crystal; space group; case; method; remark; result
clean RuAl(110); -; F atom (bonded to Al and Ru of the surface) of reacted CF (split into C (on Al and Ru) and F (on Al and Ru)), coverage 1.00 per nm²; r²SCAN+rVV10; other products may be lower; "interatomic distance of the F-Al bond (adsorbate to substrate) 1.76 angstrom; interatomic distance of the F-Ru bond (adsorbate to substrate) 2.43 angstrom; vertical distance above the highest heavy atom of the adsorbate-free surface 1.5 angstrom"
aluminum self-interstitial diffusing along the symmetrical Σ3 (111)[1-10] tilt boundary in CsCl-structured IrAl; -; -; RPBE; "not checked against measurements; the defect's lowest form includes an antisite, and might come apart"; energy change on moving the defect from bulk IrAl to the boundary (negative if energetically favourable) -7.46 eV
zinc-blende BP; F-43m; W on B's site; G0W0 from r²SCAN + r²SCAN relaxation energies; "spin-orbit coupling matters here, and is left out; less sure for a partly filled d or f shell; not converged with the cell's size; not checked against measurements"; (0/-1) thermodynamic transition level above the valence band edge 1.69 eV
Ir(111) slab, initially bare, with N surface coverage of 5.2 atoms per square nanometre; -; reaction 1/2 N2(g) → N(surface), 0.76 nm² cell; r²SCAN+rVV10; this method missed its lab check; "integral reaction energy at this coverage, averaged from zero coverage -0.20 eV; interval-averaged reaction energy (coverage from 3.9/nm² to the current coverage) -0.04 eV"
pristine (0001) facet of α-phase Al2O3; -; "C atom (bonded to H and 2 C; one of 5 alike) of intact adsorbed MgCp2, coverage 0.73 per nm²"; PBEsol ΔSCF on r²SCAN+rVV10 geometries; "not checked against measurements; partly dissociated, with a bond stretched by over 18%"; chemical shift of the C 1s binding energy against C with H, 2 C and Mg neighbours in magnesocene vapour -1.06 eV
isolated system of one neutral sulfur atom and one neutral potassium atom; -; lowest electronic state found, head-on collision, by centre-of-mass energy; scalar-relativistic Hartree-Fock; not checked against measurements; "classical turning point at 1000 eV 0.446 angstrom; classical turning point at 3000 eV 0.2855 angstrom"
SiPh(OMe)3 adsorbed on TiN(111), with a full layer of NH in the places of the next N; -; coverage 0.68 per nm², intact; rev-vdW-DF2; "not checked against measurements; an idealized termination"; Ead (negative values indicate attraction to the surface) -0.77 eV
monoclinic ZrO2; P21/c, no. 14; Si atom occupying a Zr lattice site, charge -1, spin 1/2, about C1 symmetry, nucleus: Zr with 7 O at 2.04 to 2.28 Å, 3.46 Å from the atom with the most spin; DFT-HSE06; "the isotropic part is numerically unsure by about 3 MHz; the isotropic part lacks core polarization"; "smallest-magnitude principal value of the ⁹¹Zr hyperfine tensor -6.80 MHz; intermediate-magnitude principal value of the ⁹¹Zr hyperfine tensor -7.37 MHz; largest-magnitude principal value of the ⁹¹Zr hyperfine tensor -10.6 MHz"